First-principles data

[DFT-HSE06] tetragonal CoRh3Sn8 in P422: formation energy per atom = -0.34 eV/atom